Simulation summary

r2SCAN+rVV10 predicts that the Cu monomer on Ru(0001) with a quarter of the first-layer atoms replaced by W (remark: the added element's arrangement is assumed) has a d<sub>TS</sub>(ad–Ru), shortest, lowest-barrier hop of 2.41 Å, a height above the topmost atom of the clean surface at the saddle point of the lowest-barrier hop of 2.01 Å, a QTAIM (Bader) charge at the saddle point of the lowest-barrier hop of -0.01 e and a magnitude of the adatom's Hirshfeld spin moment at the transition state of the lowest-barrier hop of 0.00 μ_B.